Simulation summary

## a-SiO2 with 4.1 OH/nm², reaction O-H* + O-ZrCl3* → (O)2ZrCl2* + HCl (later ligand exchange; following O-H* + ZrCl4 → O-ZrCl3* + HCl; the grafted Zr is bonded to one O and one OH of the surface), slab model with a 1.45 nm² lateral cell
HSE06-D3(BJ)//r2SCAN+rVV10 results
remark: r2SCAN+rVV10 missed its lab check on barriers; a higher saddle may lie on the way; one patch of a glass that a learned potential made; the saddle may be that of another motion
activation energy: 0.51 eV
reverse reaction barrier relative to the adsorbed product state: 0.00 eV
overall activation energy, largest rise from any state to a later one, with desorption included: 0.80 eV

## H-Si(100) surface (2×1, 1 H on each dimer atom), etch step (*Si)2(*SiH)CH + HCl(g) → (*Si)2CH2 + *SiHCl (HCl breaking the C-Si dimer bond; C in place of the reacting Si atom), simulation box with 1.18 nm² in-plane area
rev-vdW-DF2//r2SCAN+rVV10 results
remark: r2SCAN+rVV10 missed its lab check on barriers
ΔE‡ relative to the adsorbed reactants: 1.59 eV
saddle-point energy relative to the separated-reactant asymptote: 1.34 eV
reverse barrier: 3.07 eV
overall energy barrier (largest rise from any state to a later one): 1.59 eV